Task: estimate the r²SCAN result for Pt2AuZn6 (Immm).
Answer: V/N 17.2 Å³/atom

Task: estimate the r²SCAN result for Ca2HfSnN4 (P2/m).
Answer: V/N 13.1 Å³/atom

Task: estimate the r²SCAN result for CaMg6 (Pnma).
Answer: V/N 25.5 Å³/atom

Q: What does r²SCAN give for Ba4Ga5 (P63/mmc)?
A: The V/N is 30.5 Å³/atom.

Q: What does r²SCAN give for KCu2H3 (Cmcm)?
A: The V/N is 14.4 Å³/atom.

Q: What does r2SCAN+rVV10 give for Hg3AsSe4Br (P63mc)?
A: The V/N is 27.4 Å³/atom.

Task: estimate the r²SCAN result for Rb3LaAc2O6 (C2/m).
Answer: V/N 20.9 Å³/atom

Task: estimate the r²SCAN result for AuIn (Cmcm).
Answer: V/N 21.0 Å³/atom

Task: estimate the r²SCAN result for ScZr2NbZn8 (R3m).
Answer: V/N 16.1 Å³/atom

Q: What does r²SCAN give for ZrPd6Sb (P4/mmm)?
A: The V/N is 16.1 Å³/atom.

Q: What does r2SCAN+U+rVV10 give for RbMn2PuBr8 (P-3)?
A: The V/N is 33.6 Å³/atom.

Task: estimate the r²SCAN result for Rb4KAg3F12 (I4/mmm).
Answer: V/N 17.6 Å³/atom